Calculated properties

Formula & Symmetry & Method & Result \\
\hline
SrH4P2O6 & P-1 & r2SCAN+rVV10 & stiffness matrix element C24 9.4 GPa; stiffness matrix element C25 -2.6 GPa; stiffness matrix element C26 -4.9 GPa; stiffness matrix element C34 12.5 GPa; stiffness matrix element C35 0.0 GPa; stiffness matrix element C36 1.2 GPa \\
VLaON & P4/nmm & r²SCAN & mean atomic volume 16.5 A^3/atom \\
CuZr4Si4 & C2/m & r²SCAN & Zr-4d N(E_F) per eV per Zr atom 0.62; Cu-3d N(E_F) per eV per Cu atom 0.14; Si-3p N(E_F) per eV per Si atom 0.10 \\
NiFeMo2 & P4/mmm & r²SCAN & net magnetic moment μ 0.34 μB/atom \\